formula	space group	system	method	result
intermetallic Pt$_{2}$PdAl	#127	-	r2SCAN	plasma energy ħω_p 4.18 eV; rms electron group velocity at E$_{F}$ 3.58 ×10⁵ m/s; resistivity–mean free path product (ρλ) 13.3 ×10⁻¹⁶ Ω m²; lowest Drude plasma frequency 4.00 eV; largest principal value of ω$_{p}$ 4.51 eV; product of bulk resistivity and mean free path (ρ$_{0λ}$) along the optimal axis 12.8 ×10⁻¹⁶ Ω m²
C$_{12}$H$_{8}$CuN$_{10}$	#14	-	r2SCAN+rVV10	m$_{h}$* along c 34 m_0
Na$_{6}$Au$_{2}$O (sodium gold oxide)	#225	-	HSE06	calculated E$_{gap}$ with SO coupling 0.00 eV
O8 Os1 Ra1 Sr2	#10	-	r2SCAN	avg. Bader charge (Ra) 1.67 e; avg. Bader charge (Sr) 1.64 e; avg. Bader charge (Os) 2.90 e; avg. Bader charge (O) -0.98 e
intermetallic Y$_{5}$Sn	#65	-	r2SCAN	average atomic basin volume of yttrium from Bader analysis 26.4 Å³; average atomic basin volume of tin from Bader analysis 45.4 Å³
intermetallic Ba$_{2}$RuRhGa$_{6}$	#71	99Ru Mössbauer spectrum	r2SCAN	Ru IS vs. Ru metal -0.32 mm/s; electric quadrupole interaction parameter eQV_zz for ruthenium -0.37 mm/s; Ru-site V$_{zz}$ -4.77 ×10²¹ V/m²; electric field gradient asymmetry η at the ruthenium nucleus 0.77
Ag2 Ba1 S2 Se2 Sn1	#5	-	r2SCAN+rVV10 shifted to the HSE06 gap	index of refraction for 589 nm light polarized perpendicular to the bc-plane 2.64; b-axis refractive index at 589 nm 2.90; index of refraction for c-polarized light (589 nm) 2.91
MgIr2Si2	P4/nmm	-	r2SCAN	imaginary part of the interband dielectric function at 0.5 eV 35; imaginary part of the interband dielectric function at 0.75 eV 30; imaginary part of the interband dielectric function at 1 eV 25; imaginary part of the interband dielectric function at 1.25 eV 26; imaginary part of the interband dielectric function at 1.5 eV 29; imaginary part of the interband dielectric function at 2 eV 25